Computed values

1. amorphous SiO2 with 4.1 OH per nm², reaction O-H* + MoCl5 → O-MoCl4* + HCl at a full inhibitor layer of methanesulfonic acid (bound by MeSO3H + OH* → CH3SO3* + H2O; 3.4 per nm²), 1.45 nm² cell: rev-vdW-DF2//r2SCAN+rVV10 (remark: not checked against measurements; a higher saddle may lie on the way; one patch of a glass that a learned potential made; the slab has a lower form) transition-state energy relative to the separated reactants 2.07 eV, Ea from the adsorbed state 2.68 eV, shift of the transition-state energy by the inhibitor, inhibited less uninhibited surface, each at its best site 2.38 eV
2. Al diffusion along the Σ5 (210)[001] symmetric tilt grain boundary in fcc Cu: r2SCAN meta-GGA (remark: this method missed its lab check) Al_Cu–V_Cu pair migration barrier along [001] 0.52 eV, Al_Cu–V_Cu pair migration barrier along [1-20] 0.52 eV, activation energy for migration of the Al interstitial or interstitialcy along [001] 0.75 eV, activation energy for migration of the Al interstitial or interstitialcy along [1-20] 0.96 eV
3. the reaction SiHBr2* → SiBr2* + H* on Si-terminated hexagonal MoSi2(10-11): RPBE//rev-vdW-DF2 (remark: not checked against measurements; the surface itself rearranges) ΔrE for separately adsorbed species -0.72 eV
4. amorphous In-Zn oxide (In:Zn = 1:1), O atom (bonded to 3 In; to 3 In and 1 Zn without the defect; 2.98 Å from the defect) at an O vacancy holding one H (charge -1; as H on metal; the missing O was bonded to 2 In and 1 Zn; nearest metals In at 1.6 Å, In at 1.8 Å, Zn at 2.3 Å, In at 3.2 Å and In at 3.3 Å): r2SCAN meta-GGA (remark: such values missed their lab check; a learned potential made the glass; the structure isn't a minimum in HSE06; it may ionize in a larger cell; metals trap two of the electrons, and in HSE06 such forms are almost never as stable as charge +1) oxygen-17 quadrupolar coupling C_Q 4.65 MHz, quadrupole asymmetry parameter η 0.43
5. amorphous InGaZnO4 of low density (5.53 g/cm³), O atom (bonded to 2 In and 1 Zn; 2.67 Å from the defect) at an O vacancy holding one H (charge +1; as H on metal; the missing O was bonded to 1 In and 2 Ga; nearest metals Ga at 1.8 Å, Ga at 1.8 Å, In at 2.2 Å, Zn at 3.4 Å and In at 3.4 Å): HSE06 on r2SCAN geometries (remark: such values missed their lab check; a learned potential made the glass) oxygen-17 quadrupolar coupling C_Q -5.08 MHz
6. ferroelectric Pca2_1 HfO2(001) film sandwiched between V(110) electrodes under short-circuit conditions, t = 8 cation planes, V (bcc) strained to film, abrupt, single-domain, P relative to Fm-3m fluorite: PBEsol on r2SCAN+rVV10 geometries (remark: the same calculation in r2SCAN+rVV10 missed its lab check; includes any change in the interface's bonding) n-type Schottky barrier for P away from the electrode relative to P toward it 0.28 eV
7. surface reaction Zn(C2H5)2(ads) + MoOF4(ads) → Zn(C2H5)2F(ads) + MoOF3(ads) on Mo(110): harmonic transition-state theory on rev-vdW-DF2 (remark: this method missed its lab check on barriers; the barrier may be too low, as DFT didn't follow the whole path) log10 of the site-normalized forward rate constant in s⁻¹ at unit coverages, 200 °C 10.4, log10 of the site-normalized forward rate constant in s⁻¹ at unit coverages, 300 °C 10.8, log10 of the site-normalized forward rate constant in s⁻¹ at unit coverages, 400 °C 11.1
8. neutral He atom interacting with a neutral Tc atom in vacuum, best candidate found for the electronic ground state: scalar-relativistic r2SCAN energy difference ΔE between the second-lowest and lowest electronic configurations found at a separation of 0.07 Å 0.04 eV, energy difference ΔE between the second-lowest and lowest electronic configurations found at a separation of 0.1 Å 0.19 eV, energy difference ΔE between the second-lowest and lowest electronic configurations found at a separation of 0.125 Å 0.25 eV, energy difference ΔE between the second-lowest and lowest electronic configurations found at a separation of 0.15 Å 0.23 eV, energy difference ΔE between the second-lowest and lowest electronic configurations found at a separation of 0.2 Å 0.23 eV, energy difference ΔE between the second-lowest and lowest electronic configurations found at a separation of 0.25 Å 0.43 eV
9. wurtzite Al0.67Sc0.33N(0001) film sandwiched between Ti-terminated TiN(111) electrodes under short-circuit conditions, 8 cation planes thick, ordered alloy with zigzag chains of the rarer cation, at -2% biaxial strain, rock-salt TiN strained to fit the film, abrupt single-domain model: PBEsol with a finer k-mesh on r2SCAN+rVV10 geometries (remark: the same calculation in r2SCAN+rVV10 missed its lab check; the electrode is strained by up to 7.5%; includes any change in the interface's bonding) n-type Schottky barrier for P away from the electrode relative to P toward it -1.09 eV
10. Si dangling bond (backed by two N and one O) with P in place of the Si near the interface of SiO2 on Si3N4, at a depth of 0.7 Å in amorphous Si3N4 from interface 2: HSE06 hybrid DFT (remark: one site in one model) M_tot (spin) for charge state -2 0.00 Bohr magnetons, shortest bond distance from the P atom, to a neighbouring N, charge state -2 1.679 Å, IAO charge on the phosphorus atom (q = -2) 0.47 e
11. gas-phase reaction TaF5 → TaF4 + F: a collision-limit estimate on ωB97M(2)//PBE0-D3(BJ) with Lindemann falloff (remark: not checked against measurements) log10 of the upper limit to the rate constant in s⁻¹ at 300 °C in 100 Pa of N2 -34.7
12. HfCp(NMe2)3 adsorbed on Si(100)-(2×1), with one H on each dimer atom, adsorbed without dissociation, 0.85/nm²: RPBE-D3//r2SCAN+rVV10 (remark: not checked against measurements) adsorption energy E_ads (negative = exothermic) -0.62 eV